Formula & Case & Functional & d$_{min}$(Mo-Mo) in the cluster [Å] & min. distance to a surface oxygen atom [Å] & Total Bader charge of the cluster [e] & net spin magnetization of the cluster by Hirshfeld partitioning [Bohr magnetons] & Cluster/support interaction energy with the isolated cluster kept at its adsorbed geometry (positive for attraction) [eV] \\
\hline
adsorbed 3-atom Mo cluster on the clean hexagonal La$_{2}$O$_{3}$ (0001) facet & energetically preferred 3D or upright adsorption geometry & r2SCAN+rVV10 & 2.21 & 2.13 & 0.31 & 0.2 & 3.08 \\